Simulation summary

Q: What does LAK on r2SCAN geometries give for a Ga atom (bonded to 4 O; 3.79 Å from the defect) at an O vacancy (charge 0; the missing O was bonded to 2 Ga and 1 Zn; nearest metals Zn at 1.6 Å, Ga at 1.8 Å, Ga at 1.8 Å, Zn at 3.2 Å and In at 3.4 Å) in InGaZnO4 (amorphous, quench rate = 270 K/ps) (remark: such values missed their lab check; a learned potential made the glass)?
A: The gallium-71 quadrupolar coupling C_Q is 7.8 MHz.